{"compound": "monoclinic HfO2", "space_group": "P21/c", "system": "interstitial Au, net spin 1 μB at charge 0 and 0 μB at charge -1", "method": "DD-r²SCAN", "remark": "one charge is never the lowest (negative U); one vibration describes it poorly; such values missed their lab check", "Huang Rhys factor (charge 0, from the geometry of charge -1)": 68, "effective phonon energy (charge 0, along the 0/-1 configuration coordinate) [meV]": 21, "Huang Rhys factor (charge -1, from the geometry of charge 0)": 52, "effective phonon energy (charge -1, along the 0/-1 configuration coordinate) [meV]": 20, "emission width at 0 K (electron capture at charge 0) [eV]": 0.39}
{"compound": "beta-Si3N4", "system": "Cd-for-Si substitution (Cd_Si), total magnetic moment 1 μB for q = +1 and 2 μB for q = 0", "method": "hybrid DFT (HSE06)", "remark": "the spin is unsure; a lower electronic state was found; one vibration describes it poorly; such values missed their lab check", "Huang Rhys factor (charge +1, from the geometry of charge 0)": 6.4, "effective phonon energy (charge +1, along the +1/0 configuration coordinate) [meV]": 82, "Huang Rhys factor (charge 0, from the geometry of charge +1)": 110, "effective phonon energy (charge 0, along the +1/0 configuration coordinate) [meV]": 33, "emission width at 0 K (electron capture at charge +1) [eV]": 0.80}
{"compound": "bixbyite In2O3", "system": "vacancy–H complex (V_O–H_i), total spin moment of 1 μB in the +2 charge state and 0 μB in the +1 charge state, with a metastable structure in the +2 charge state", "method": "DFT (r2SCAN)", "remark": "one charge is never the lowest (negative U); the pair isn't bound at some charges; one vibration describes it poorly; from an extrapolated curve; such values missed their lab check", "Huang Rhys factor (charge +2, from the geometry of charge +1)": 33, "Huang Rhys factor (charge +1, from the geometry of charge +2)": 26}
{"compound": "wurtzite ZnO", "space_group": "P63mc", "system": "Pd on Zn's site, net spin 2 μB at charge +2 and 3 μB at charge +1", "method": "DFT (r2SCAN)", "remark": "a lower electronic state was found; one vibration describes it poorly; one charge would lose its carrier to a band; from an extrapolated curve; such values missed their lab check", "Huang Rhys factor (charge +2, from the geometry of charge +1)": 31}
{"compound": "wurtzite GaN", "system": "Sb-for-Ga substitution (Sb_Ga), total magnetic moment 1 μB for q = +1 and 0 μB for q = 0", "method": "DFT (r2SCAN)", "remark": "one vibration describes it poorly; from an extrapolated curve; such values missed their lab check", "Huang Rhys factor (charge 0, from the geometry of charge +1)": 15}
{"compound": "m-ZrO2", "system": "Rh-for-Zr substitution (Rh_Zr), total spin moment of 1 μB in the -4 charge state and 0 μB in the -5 charge state, with a metastable structure in the -5 charge state", "method": "HISS", "remark": "one charge is never the lowest (negative U); it has rearranged away from the named sites; a lower electronic state was found; one vibration describes it poorly; such values missed their lab check", "Huang Rhys factor (charge -4, from the geometry of charge -5)": 74, "effective phonon energy (charge -4, along the -4/-5 configuration coordinate) [meV]": 16, "Huang Rhys factor (charge -5, from the geometry of charge -4)": 87, "effective phonon energy (charge -5, along the -4/-5 configuration coordinate) [meV]": 20}
{"compound": "α-quartz SiO2", "system": "B–vacancy complex (B_Si–V_O), total spin moment of 0 μB in the +1 charge state and 1 μB in the 0 charge state, with a metastable structure in the 0 charge state", "method": "hybrid DFT (HSE06)", "remark": "one vibration describes it poorly; such values missed their lab check", "Huang Rhys factor (charge +1, from the geometry of charge 0)": 83, "effective phonon energy (charge +1, along the +1/0 configuration coordinate) [meV]": 33, "effective phonon energy (charge 0, along the +1/0 configuration coordinate) [meV]": 18, "emission width at 0 K (hole capture at charge 0) [eV]": 0.54}
{"compound": "2H-AlN", "system": "Si-for-N substitution (Si_N), total magnetic moment 2 μB for q = +3 and 3 μB for q = +2", "method": "hybrid DFT (HSE06)", "remark": "one charge is never the lowest (negative U); the spin is unsure; a lower electronic state was found; one vibration describes it poorly; such values missed their lab check", "Huang Rhys factor (charge +3, from the geometry of charge +2)": 27, "effective phonon energy (charge +3, along the +3/+2 configuration coordinate) [meV]": 53, "Huang Rhys factor (charge +2, from the geometry of charge +3)": 40, "effective phonon energy (charge +2, along the +3/+2 configuration coordinate) [meV]": 54, "emission width at 0 K (electron capture at charge +3) [eV]": 0.43}